Computed values

Calculations on a free-standing (010) film of 7 cation layers cut from polar orthorhombic (Pca21) HfO2 (polar axis c, bare) with r2SCAN+rVV10 (remark: not checked against measurements) yield an effective co-ordination number of cation layer 1, counting inwards from the face whose vacuum level is higher of 5.4, an effective co-ordination number of cation layer 2, counting inwards from the face whose vacuum level is higher of 6.8, an effective co-ordination number of cation layer 3, counting inwards from the face whose vacuum level is higher of 6.9, an effective co-ordination number of cation layer 4, counting inwards from the face whose vacuum level is higher of 6.9, an effective co-ordination number of cation layer 5, counting inwards from the face whose vacuum level is higher of 6.9 and an effective co-ordination number of cation layer 6, counting inwards from the face whose vacuum level is higher of 6.9.
With r2SCAN+rVV10, we obtain for a free-standing (110) slab of monoclinic (P21/c) ZrO$_{2}$ with 8 cation layers (in-plane lattice relaxed, with areas as cut, bare) (remark: not checked against measurements) an effective coordination number (ECoN) of cation layer 1, counted from the surface (average of the two surfaces) of 5.3, an effective coordination number (ECoN) of cation layer 2, counted from the surface (average of the two surfaces) of 6.4, an effective coordination number (ECoN) of cation layer 3, counted from the surface (average of the two surfaces) of 6.6 and an effective coordination number (ECoN) of cation layer 4, counted from the surface (average of the two surfaces) of 6.6.